First-principles data

When the gas-phase reaction VI2 → VI + I is calculated with a collision-limit estimate on CCSD(T)//PBE0-D3(BJ) (remark: not checked against measurements; the program warned about an electronic state; a large T1 diagnostic), the maximum possible log10 k∞ at 200 °C, k∞ in s⁻¹ is -20.7, the maximum possible log10 k∞ at 300 °C, k∞ in s⁻¹ is -14.2 and the maximum possible log10 k∞ at 400 °C, k∞ in s⁻¹ is -9.6.